DFT results

| Compound | Symmetry | Case | Method | Result | expt. |
|---|---|---|---|---|---|
| Zn6SnO8 | Fm-3m, #225 | - | SevenNet-l3i5 (machine-learned potential) | formation energy -1.3 eV per atom | - |
| HfAuAgZn | F-43m, #216 | in the HfAuCuZn lattice | PBEsol+SOC | calculated Eg 0.0 eV | - |
| CsAgMgTe2 | I-4m2, #119 | - | HSE06 | calculated min. direct gap 2.479 eV | - |
| CsSnF2Br | Cm, #8 | - | PBEsol | calculated min. direct gap 2.913 eV | - |
| ordered SrS0.8Se0.2 | C2/m, #12 | - | PET-OMat-S (machine-learned potential) | wavenumber of the lowest-lying optical phonon at the Brillouin zone centre (negative if imaginary) 76.17 cm⁻¹; lattice thermal conductivity at 300 K, averaged over x, y and z 5.265 W/(m K); isotopically pure lattice thermal conductivity κ_pure at 300 K, averaged over x, y and z 5.308 W/(m K) | - |
| Nb4W2Mo3 | P-3m1 | - | PBEsol | electron-phonon resistivity at 300 K 5 uOhm cm | - |
| β-MoGe2 | I4/mmm | - | HSE06 | calculated Eg 0.0 eV | MoGe2 (phase not stated): band gap = 0 eV (metallic, no gap) |
| ordered Ge0.4Sn0.6 | R3m, #160 | (0001) in-plane biaxial strain of +1.5% | r²SCAN | length of lattice vector a 4.470 Å; cell parameter along the c axis 53.47 Å; crystal density 5.400 g/cm^3; mean nearest-neighbour (NN) spacing 2.668 Å; smallest first-neighbour distance of tin 2.651 Å; d_max from Sn to its first coordination shell 2.856 Å | - |